a regular N atom (as a self-trapping site) near the interface of SiO2 on Si3N4, 6.2 Å into the amorphous Si3N4 from interface 2, at a site bonded to 3 Si by HSE06 (remark: one site in one model; shallow levels aren't counted) -> stable charge state across the a-Si3N4 band gap 0.00 e